Computed values

formula & case & theory & remark & result \\
\hline
gallium zinc oxide (amorphous, 1 Ga per 2 Zn) & Zn atom (bonded to 3 O and 1 H; to 3 O without the defect; 1.74 Å from the defect) at interstitial H (charge -1; as H on metal; nearest metals Ga at 1.6 Å, Zn at 1.7 Å, Zn at 2.8 Å, Ga at 3.1 Å and Zn at 3.4 Å) & HSE06 on r2SCAN geometries & such values missed their lab check; a learned potential made the glass; usually not the lowest form at this charge; includes a lasting rearrangement of the glass & C_Q(⁶⁷Zn) -25.8 MHz \\
amorphous In-Zn oxide (In:Zn = 1:2) & Zn atom (bonded to 4 O; 2.09 Å from the defect) at an O vacancy holding one H (charge +1; as H on metal; the missing O was bonded to 5 Zn; nearest metals Zn at 1.9 Å, Zn at 2.0 Å, Zn at 2.1 Å, Zn at 2.4 Å and Zn at 2.5 Å) & DFT-r2SCAN & such values missed their lab check; a learned potential made the glass & C_Q(⁶⁷Zn) 22.8 MHz; asymmetry parameter η of the electric field gradient tensor 0.62 \\